Calculated properties

| compound | case | method | remark | Bader charge on O in the ground state [e] | Bader charge on O in the core-hole state, including the charge of the hole [e] |
|---|---|---|---|---|---|
| am-SiO2 with a surface OH concentration of 4.1 per nm² | surface O atom (bonded to H and Si, and to In of the adsorbate; donating an H bond to O; 0.3 Å below the adsorbate-free surface's top heavy atom) beside intact adsorbed InCl3, surface concentration Γ = 0.69 nm⁻² | r2SCAN on r2SCAN+rVV10 geometries | one small patch, and a learned potential made the glass; the surface is metastable, as it has a lower form | -1.50 | -0.90 |